Calculated properties

formula  theory  remark  Schottky barrier Φ<sub>n</sub> [eV]  Schottky barrier Φ<sub>p</sub> [eV]
cubic V<sub>3</sub>Sn(100)/monoclinic ScNbO<sub>4</sub>(010) interface  r²SCAN+rVV10 with HSE06 band edges  this method failed a lab check: a barrier's change between two metals on one substrate  0.921  4.21